Calculated properties

With r2SCAN meta-GGA, we obtain for the Σ3 (111)[1-10] symmetric tilt CSL boundary in CsCl-type IrAl with Ir substituted by Al (antisite areal density 1/0.62 nm⁻²) (remark: not checked against measurements) an impurity segregation energy at the most favourable site with respect to a substitutional lattice site in bulk IrAl (negative = exothermic) of -1.78 eV.